Simulation summary

crystal & symmetry & functional & mixing energy relative to MgGa5O8 and MgIn5O8 in the F-43m structure [meV per atom] & Poisson's ratio (Voigt–Reuss–Hill average) & longitudinal sound velocity vl (polycrystalline) [km/s] & transverse wave speed cT in a polycrystalline solid [km/s] & elastic Debye temperature θD [K] \\
\hline
Ga4InMgO8 & F-43m & MACE-MPA-0 (machine-learned potential) & -11.03 & 0.312 & 6.254 & 3.267 & 482.8 \\